DFT results

With PBEsol, we obtain for perovskite BaZrO3 containing 1 Ba vacancy and 2 interstitial H per 8 formula units (lowest arrangement found, stress-free, space group Pmm2, pseudocubic axes a ≤ b ≤ c) (remark: not checked against measurements; includes local shifts around the defects) a mean polar displacement of Zr along a of 0.000 Å, a mean polar displacement of Zr along b of 0.063 Å, a mean polar displacement of Zr along c of 0.000 Å and an ionic polarization from formal charges of 8.4 μC/cm².